{"formula": "zircon-type ScAsO4", "sg": "#141", "xc": "r2SCAN+rVV10", "energy of formation [eV/atom]": -2.5}
{"formula": "TiNbSn", "sg": "P63/mmc", "xc": "r²SCAN", "largest atomic moment [μB]": 0.70, "magnetisation [T]": 0.18, "size of the spin polarisation at Fermi level [%]": 65, "lead of parallel spins over the best other order [meV per magnetic atom]": 23}
{"formula": "CsRbPtAs2 (cesium rubidium platinum arsenide)", "sg": "#87", "xc": "HSE", "calculated least direct gap [eV]": 1.62}
{"formula": "K2PdI6", "sg": "Fm-3m", "case": "start: HSE06", "xc": "G₀W₀@HSE06", "least direct gap by G0W0 from HSE06 [eV]": 1.06, "excess of the least direct gap over the band gap by G0W0 from HSE06 [eV]": 0.03}
{"formula": "CrWO4", "sg": "I41md", "xc": "r²SCAN", "energy of formation [eV/atom]": -2.3}
{"formula": "alpha-Fe2SiO4", "xc": "r2SCAN+U", "energy of formation [eV/atom]": -2.2, "observed": "formation enthalpy = -1479.3 kJ/mol (fayalite, 298 K)"}
{"formula": "Mg6Sn2Ge (magnesium tin germanide)", "sg": "#164", "xc": "r²SCAN", "shear modulus [GPa]": 39.3, "Young's modulus [GPa]": 93}
{"formula": "Y-Co compound YCo2", "sg": "#191", "xc": "r²SCAN", "density [g/cm³]": 6.51, "cohesive energy [eV/atom]": 4.64, "states at Fermi level [per eV per atom]": 0.264}
{"formula": "K2NiCoF6", "sg": "P4/mmm", "xc": "r2SCAN linear response", "magnon bandwidth by linear response [meV]": 102, "Curie-Weiss temperature by linear response [K]": -314, "magnon speed by linear response [km/s]": 24.4, "mean-field Néel temperature by linear response [K]": 342}
{"formula": "Sr4Mn2Fe2O9 (strontium manganese iron oxide)", "sg": "#107", "xc": "r²SCAN", "net moment [μB/atom]": 0.4}
{"formula": "LuAcCl6 (lutetium actinium chloride)", "sg": "#149", "xc": "r2SCAN+rVV10", "calculated band gap [eV]": 5.4}
{"formula": "Na2CuP (sodium copper phosphide)", "sg": "#63", "xc": "r2SCAN+rVV10", "density [g/cm³]": 3.05, "energy above competing phases [meV/atom]": -39, "cohesive energy [eV/atom]": 2.94}
{"formula": "BaFeO2(OH)", "sg": "#46", "xc": "r2SCAN+rVV10", "volume [Å³/atom]": 12}
{"formula": "perovskite NaVF3", "xc": "r2SCAN+U", "calculated least direct gap [eV]": 2.66}
{"formula": "Al3Cr2O5(OH)5", "sg": "#8", "xc": "GGA-PBE", "energy of formation [eV/atom]": -2.0}
{"formula": "Hg2SnF6 (mercury tin fluoride)", "sg": "#2", "xc": "HSE", "calculated least direct gap [eV]": 3.91}
{"formula": "LiLaVO4 (lithium lanthanum vanadium oxide)", "sg": "#129", "xc": "r2SCAN+U", "energy of formation [eV/atom]": -3.0}
{"formula": "rhombohedral YOCl", "case": "orbitals: Cl O Y", "xc": "r2SCAN+D4", "exfoliation energy [meV/Å²]": 9.8, "share of Cl s at the top of a free layer's filled states [%]": 0.0, "share of Cl p at the top of a free layer's filled states [%]": 36, "share of O s at the top of a free layer's filled states [%]": 0.0, "share of O p at the top of a free layer's filled states [%]": 60, "share of Y s at the top of a free layer's filled states [%]": 0.0}
{"formula": "BaCo4S4 (barium cobalt sulfide)", "sg": "#65", "xc": "r²SCAN", "volume [Å³/atom]": 20}
{"formula": "Mg-Ag-In compound MgAgIn", "sg": "#216", "xc": "r²SCAN", "volume [Å³/atom]": 23}
{"formula": "stannite Cu2ZnGeS4", "sg": "I-42m", "xc": "r²SCAN", "shear modulus [GPa]": 37, "Young's modulus [GPa]": 97}
{"formula": "K2NiF4-type Cs2CdCl4", "sg": "I4/mmm", "xc": "HSE", "calculated least direct gap [eV]": 5.06}
{"formula": "HfMn6Ga2Ge4 (hafnium manganese gallium germanide)", "sg": "#191", "xc": "r²SCAN", "density [g/cm³]": 8.47, "cohesive energy [eV/atom]": 3.84, "states at Fermi level [per eV per atom]": 0.421}
{"formula": "HgCl (mercury chloride)", "sg": "#63", "xc": "r2SCAN+rVV10", "net moment [μB/atom]": 0.0}